Calculations on an In atom (bonded to 5 O at 2.05 to 2.32 Å) in amorphous InGaZnO4 (sample 4, generated by quenching, no defect introduced) with DFT-r2SCAN (remark: such values missed their lab check, which had only other elements; a learned potential made the glass) yield a ¹¹⁵In C_Q of 387 MHz and an EFG asymmetry parameter η of 0.58.